DFT results

- Cs₂AuSbBr₆ (space group P4/mmm, tetragonal): PET-MAD-S 1.6 (machine-learned potential) bulk modulus K 22 GPa
- IrZn (space group P6₃/mmc, hexagonal), at the lattice parameters of IrSn: LDA (VWN) (remark: doubtful) N(E) within ~0.2 eV of EF 1.443 states/eV per atom, ⟨vF⟩ 2.962 10⁵ m/s
- CuAlSiSe₄ (space group I4̄, tetragonal), biaxial ε∥ = -3%, (001) plane: PBE (remark: without LO-TO splitting) highest Γ-point phonon frequency 414 cm⁻¹
- Hf4CN3 (space group C2/m), C2/m order with 46% unlike pairs: AM05 N(E) within ~0.4 eV of EF 0.247 states/eV per atom